We ran r2SCAN+rVV10 on La2Rb3Te6U [C2/m] and found that its average Rb Bader charge is 0.78 e, its average La Bader charge is 1.76 e, its average U Bader charge is 1.74 e and its average Te Bader charge is -1.27 e.